Calculated properties

V_O + H near the interface of a-ZrO2 on a-Al2O3, 5.4 Å into the amorphous ZrO2 from interface 1 | DFT-r2SCAN (remark: one site in one model; includes a wider rearrangement of the stack; its depth differs with its charge; not checked against measurements) | hydrogen binding energy with respect to interstitial H 5.8 Å into amorphous ZrO2 (positive = bound), Fermi level at the conduction-band minimum of amorphous ZrO2 0.82 eV